Simulation summary

Task: estimate the transition-state theory on r2SCAN+rVV10 result for the reaction O-H* + Hf(NMe2)4 → O-Hf(NMe2)3* + HNMe2 (Hf(NMe2)4 = tetrakis(dimethylamido)hafnium) at a full inhibitor layer of trimethoxy(phenyl)silane (bound by SiPh(OMe)3 + H* → SiC8H11O2* + CH4O; 2.1 per nm²), less one molecule per cell, on non-crystalline SiO₂ with 4.1 surface OH groups per square nanometer (1.45 nm² slab cell, gas phase at 10 Pa) (remark: not checked against measurements; a higher saddle may lie on the way; an unconfirmed saddle; one patch of a glass that a learned potential made; the reference layer relaxed to a lower form; the slab has a lower form; with estimated vibrations).
Answer: Arrhenius activation energy of the reaction from the adsorbed state (250 °C) 0.15 eV, log10 of the prefactor of the reaction from the adsorbed state in s⁻¹ (250 °C) 10.8, log10 of the rate constant of the reaction from the adsorbed state in s⁻¹ (250 °C) 9.3, log10 of the reverse rate constant in s⁻¹ (250 °C) -0.9 and log10 of the reaction probability per collision (250 °C) -1.2